Simulation summary

CdMg2ZnS4 in P3m1, P3m1 order with 30% unlike pairs / SCAN+rVV10 (remark: doubtful: it includes the strain energy of another functional's geometry) / energy relative to the P3m1 ordering with 20% unlike pairs: 0.134 meV atom⁻¹